Computed values

With r2SCAN+rVV10 with HSE06 band edges, we obtain for In incorporated on the Mo sublattice in 3R-MoS₂ (remark: this method missed its lab check on levels) a zero-phonon line for electron capture in charge state 0 of 0.95 eV, a Franck-Condon shift dFC for capture of an electron by a center of charge 0 of 0.05 eV and a FWHM at 300 K of the luminescence from electron capture by a centre of charge 0 of 0.12 eV. Calculations on non-polar orthorhombic (Pbcn) HfO2 with Al on 6.25% of the cation sites and compensating vacancies on 1.56% of the O sites, with the dopants filling adjacent cation planes in turn, normal to the polar phase's b axis (fully relaxed Hf₃₀Al₂O₆₃ supercell) with r2SCAN+rVV10 (remark: not checked against measurements) yield an energy difference from the polar Pca2_1 phase, E − E(Pca2_1) of 45.6 meV per formula unit. With hybrid DFT (HSE06), we obtain for Sn₅Ba₃ [Cmcm, no. 63] (r2SCAN-relaxed structure, b < a < c) a mean Fermi velocity vF of 4.13 ×10⁵ m/s. With optB88-vdW//r2SCAN+rVV10, we obtain for HfCl4 adsorbed on a full inhibitor layer of aniline (bound by aniline + OH* → C6H6N* + H2O; 3.6 per nm²), less one molecule per cell, on (0001) surface of wurtzite CoO bearing 5.7 bridging OH groups per square nanometre, representing cobalt native oxide (1.40 nm² surface unit cell) (remark: not checked against measurements; includes a rearrangement of the surface; this method nearly closes the oxide's gap) a molecular adsorption energy (negative if bound) of -2.64 eV. Calculations on F on O's site in amorphous Ga-Zn oxide (Ga:Zn = 5:1) (at an O site originally bonded to Ga at 1.83 Å, Ga at 1.86 Å, Ga at 1.93 Å, Fermi level at the conduction band minimum, against ½F2 and ½O2) with hybrid DFT (HSE06) (remark: a learned potential made the glass; not checked against measurements; one site in one model; the ion has left its site, so it's more like an interstitial near a neutral vacancy) yield a ΔEf (charge -1) of 0.97 eV. With harmonic transition-state theory on r2SCAN+rVV10//rev-vdW-DF2, we obtain for the reaction of adsorbed AlI with adsorbed H to form adsorbed Al and adsorbed HI on Al-terminated Al₃Ti(110) (remark: the same calculation in rev-vdW-DF2 missed its lab check on barriers; only an estimate, as no saddle converged) a lg(kf/s⁻¹) at 200 °C, site-normalised, unit coverages of -9.7, a lg(kf/s⁻¹) at 300 °C, site-normalised, unit coverages of -5.7, a lg(kf/s⁻¹) at 400 °C, site-normalised, unit coverages of -2.8 and a common logarithm of the rate constant of the back reaction in s⁻¹ per site, at 300 °C and unit coverages of 8.5. Calculations on Pca2₁ ZrO₂ ((111) film, -2% biaxial strain, lowest-barrier unconstrained switching path found, 32 f.u.) with DFT (LDA) (remark: not checked against measurements) yield a ΔEsw (switching barrier) of 24.8 meV per formula unit. Calculations on shandite-type Tl₂Pd₃S₂ (after r2SCAN structural relaxation) with r2SCAN + Boltzmann transport with a constant mean free path (remark: this method missed its lab check; the bands' parts of the mean Hall coefficient nearly cancel, so unequal scattering could change even its sign) yield an apparent charge-carrier density from the modulus of the mean Hall constant at 295 K of 1.27 ×10²² cm⁻³ and a Hall-effect mobility at 295 K per nm of carrier mean free path of 2.00 cm²/Vs. With hybrid DFT (HSE06), we obtain for H in an interstitial position next to H in an interstitial position in rutile TiO₂ [P4₂/mnm, no. 136] (charge +1, spin 1/2, about C1 symmetry, nucleus: Ti with 6 O at 1.87 to 2.03 Å, 2.87 Å from the atom with the most spin) (remark: hardly checked against measurements for such a metal; this charge is never the stable one; much of the isotropic part may be the PAW potential's error; the orbital term is left out, and may be large) a smallest-magnitude principal value of the ⁴⁷Ti hyperfine tensor of -0.28 MHz, a principal value of A(⁴⁷Ti) with the second-largest magnitude of 1.90 MHz, a principal titanium-47 hyperfine parameter of greatest magnitude of 3.73 MHz and a core contribution to A_iso(⁴⁷Ti) of 4.51 MHz. With r2SCAN ΔSCF on HSE06 geometries, we obtain for a Si atom (bonded to 4 Si at 2.39 to 2.61 Å; 2.4 Å from the defect's centre; 2.3 Å into the Si from the interface) at a Si vacancy with added 2 H (charge 0; 4.3 Å into the Si from the interface) in a stack of Si₃N₄-on-silicon system with (001) substrate orientation (remark: atoms' shifts narrowly missed their lab check; one small model of the interface; the frozen core made Si's shifts 12% too large in test molecules) a Si 2p CLS vs. the average BE inside defect-free Si of 0.07 eV. With transition-state theory on HSE06-D3(BJ)//r2SCAN+rVV10, we obtain for the reaction [C5H7O2]* + HfCl4 → Cl* + [C5H7O2]HfCl3* at a full inhibitor layer of acetylacetone (enol) (bound by Hacac + OH* → C5H7O2* + H2O; 3.3 per nm²) on a-HfO₂ with an OH site density of 6.7 sites/nm² (1.19 nm² slab cell, gas phase at 10 Pa) (remark: not checked against measurements; from a constrained structure, not a true saddle; in the adsorbed product the ligand only bridges to the surface; one patch of a glass that a learned potential made; the top may be a constrained point on the way into the layer; with estimated vibrations) a lg(k_rev/s⁻¹), T = 250 °C of -0.2. With PBE0-D3(BJ) on r2SCAN+rVV10 geometries, we obtain for one He atom in non-crystalline Al₂SiO₅ (at the migration bottleneck of one glass model, inside a ring with 3 Al, 3 Si and 6 O members, centred 1.71 Å from the nearest atom before gas insertion, tightest contact 2.24 Å from guest He to host O) (remark: not checked against measurements; a learned potential made the glass) a permeation barrier (highest point on the lowest-barrier path through the glass, relative to the free gas) of 0.69 eV and an Ea for diffusion (highest transition state on the easiest route through the glass vs. the most stable site) of 0.67 eV. With r2SCAN-D4//ωB97X-D3(BJ), we obtain for the gas-phase dissociative electron attachment e⁻ + HfEtCl2 → HfCl2⁻ + C2H5 (remark: not checked against measurements) a thermochemical threshold at 0 K of 1.70 eV. Calculations on interstitial H in an Ru(0001)-electroded amorphous SiO₂ stack with an areal O excess of 1.1 nm⁻² (6.2 Å from the electrode's outer plane at interface 1, in the amorphous SiO₂, 10.5×10¹³ per cm²) with LAK (remark: one site in one model; the defect moves or rebonds away from this site) yield an electron transfer to the electrode from the defect (QTAIM/Bader), number of electrons of -0.63 and a qB(H), the net Bader charge of -0.72 e. Calculations on a pair of O atoms occupying interstitial sites in Co [Fm3̄m, no. 225] (two O atoms 4.30 Å apart in a 108-site supercell, each surrounded by 6 Co atoms, no host atom adjacent to both, magnetic moments aligned parallel) with PBEsol on rescaled r2SCAN geometries (remark: not checked against measurements) yield an Eb (positive if bound) of -0.012 eV. With r2SCAN + T-matrix and Boltzmann transport, we obtain for In incorporated on the B sublattice in zinc-blende BN (neutral defects at 1e20 cm⁻³) (remark: this method missed its lab check) a κ_lat at 300 K with boundary scattering (L = 20 nm) of 55.4 W/(m·K), a κ_lat at 300 K with boundary scattering (L = 100 nm) of 132 W/(m·K) and a κ_lat at 300 K with boundary scattering (L = 1000 nm) of 214 W/(m·K). With ωB97M-V/C-PCM//B3LYP-D4 with no outer waters and a literature proton hydration energy, we obtain for the cathodic half-reaction converting [VF₂(H₂O)₄]⁺ to neutral [VF₂(H₂O)₄] in aqueous media (remark: the same calculation in ωB97M-V/SMD missed its lab check) a standard electrode potential vs SHE of -0.54 V. Calculations on an O atom (neighbours Ga at 1.82 Å (which has 4 O), Zn at 2.04 Å (3 O), In at 2.10 Å (5 O); 2.38 Å from the defect) at an O vacancy (charge +2; the missing O was bonded to 2 In, 1 Ga and 1 Zn; nearest metals Zn at 1.8 Å, Ga at 2.5 Å, In at 2.6 Å, In at 2.7 Å and Zn at 3.5 Å) in amorphous In-Ga-Zn oxide (In:Ga:Zn = 4:2:3) with LAK ΔSCF on r2SCAN geometries (remark: not checked against measurements; a learned potential made the glass; the structure isn't a minimum in HSE06; without the cell's charged background, about 0.2 eV higher per unit of positive charge) yield a ΔEB(O 1s) with respect to the pristine-film O average of 0.22 eV. Calculations on Se incorporated on the O sublattice in ZnGaInO₄ [P2/m, no. 10] (cation-ordered model, O sublattice site surrounded by 1 Ga + 3 In at 2.15 Å on average, spin moment 1 μB at charge +1 and 0 μB at charge 0, higher-energy local minimum at charge +1) with DD-r2SCAN (remark: one charge is never the lowest (negative U); from an extrapolated curve; such barriers missed their lab check, and real ones can be far lower) yield a classical barrier to hole trapping by the defect in charge state 0, from configuration-coordinate curves of 0.14 eV. Calculations on Na incorporated on the Ga sublattice in beta-Ga₂O₃ [C2/m, no. 12] (most favourable atomic arrangement for each defect charge) with DD-r2SCAN (remark: not checked against measurements) yield a defect relaxation volume for q = 0 of 8.1 Å³, a strain derivative of the formation energy in charge state 0 under tensile biaxial strain in the (001) plane of -126 meV/% and a dE_f/dε (uniaxial stress ∥ [100], tensile ε > 0, q = 0) of 31 meV/%. Calculations on the gas-phase dissociation Mo(C4H6) → Mo + 1,3-C4H6 (ligand: butadiene) with ωB97M-V//ωB97X-D3(BJ) (remark: not checked against measurements; a ground state's spin is unsure) yield an energy required to break the bond at T = 0 K of 1.16 eV. With rev-vdW-DF2, we obtain for I/CoSi₂(111) adlayer system with atomic I on the Si termination (1.12 nm² surface supercell) a work function Φ at 3.6 nm⁻² of 4.63 eV, a mean Bader partial charge summed over each adsorbate, at 3.6 adsorbates per square nanometer of -0.27 e, a work function Φ at 4.5 nm⁻² of 4.51 eV, a mean Bader partial charge summed over each adsorbate, at 4.5 adsorbates per square nanometer of -0.27 e, a work function Φ at 5.4 nm⁻² of 4.39 eV and a mean Bader partial charge summed over each adsorbate, at 5.4 adsorbates per square nanometer of -0.27 e. With ωB97M-V/C-PCM//B3LYP-D4, we obtain for hydrolytic cleavage of the silicon–carbon bond in Si(CH₂SiH₃)₂F-CH₂SiH₃ (a molecular model for SiC or SiCO) by liquid water (3 additional explicit water molecules, pure water, associative mechanism) (remark: this method missed its lab check) a Gibbs energy change ΔG for forming the prereaction complex from the separated reactants at 25 °C of 29.9 kJ/mol, a ΔG of TS1 for Si-O bond formation at 25 °C with respect to the separate reactants of 122.2 kJ/mol, a ΔG for forming the first intermediate, an adduct, from the separate reactants at 25 °C of 113.4 kJ/mol, a second-intermediate free energy referenced to the free reactants (adduct, 25 °C) of 120.3 kJ/mol, a Gibbs energy of the third transition state relative to the separated reactants (Si-C breaks and 2 H transfers, 25 °C) of 191.0 kJ/mol and a Gibbs free energy change from the separated reactants to the product complex at 25 °C of -66.6 kJ/mol. With r2SCAN-D4//ωB97X-D3(BJ), we obtain for dissociative electron ionisation of isolated Fe(CO)₄(PH₃) (products: Fe(CO)₃(PH₃), CO⁺, 2 e⁻) (remark: not checked against measurements; the double hybrid and the other functionals disagree; a ground state's spin is unsure) a thermochemical threshold at 0 K of 15.72 eV.